DFT results

* cubic ruthenium monoaluminide (RuAl) (Pm-3m, #221), vacancy-mediated chromium diffusion, substituting for Al, as a complex with a vacant Al site: RPBE on r2SCAN geometries μ(Cr) at the transition state 0 μ_B
* hexagonal zirconium boride (ZrB2) (P6/mmm, #191), added Cr atom, having replaced one B by kick-out, that B pushed off its site: r2SCAN magnetic moment on the Cr atom 2.23 μ_B, trace of the relaxation volume tensor 25.4 Å^3, minimum Cr-B distance 1.99 Å
* Nb2N (P-31m), Cr on Nb's site: PBEsol on r2SCAN geometries magnetic moment on the Cr atom 1.32 μ_B